Simulation summary

* Al6As5N (P31m): DFT-HSE06 (remark: doubtful: it includes the strain energy of another functional's geometry) alloy formation enthalpy from the P63mc parent compounds AlN and AlAs 109.5 meV atom⁻¹